1. CdBr2 (cadmium dibromide), atomically thin sheet, biaxial in-plane strain ε = +1.5%: r²SCAN valence band maximum below the vacuum level 7.71 eV
2. Sn3Se5S, sheet: LDA valence band maximum below the vacuum level 6.38 eV
3. Bi2Te3 (dibismuth tritelluride), atomically thin sheet: GGA-PBE valence band maximum below the vacuum level 5.43 eV
4. Ga3Te2Se, atomically thin sheet: r2SCAN+rVV10 (remark: doubtful) valence band maximum below the vacuum level 5.48 eV
5. As2S3 (arsenious sulfide), atomically thin sheet, in-plane uniaxial ε = +2%, ⊥ shortest lattice translation: SCAN valence band maximum below the vacuum level 6.02 eV
6. Ga2Ge2S5, atomically thin sheet, at the lattice parameters of Sc2Ge2S5: r²SCAN valence band maximum below the vacuum level 5.66 eV
7. Al6TeS2Se3, atomically thin sheet: HSE06@PBE (remark: doubtful) valence band maximum below the vacuum level 6.25 eV
8. WS2 (tungsten(IV) sulfide), atomically thin sheet, +1.5% uniaxial strain along the shortest lattice vector: rSCAN valence band maximum below the vacuum level 5.94 eV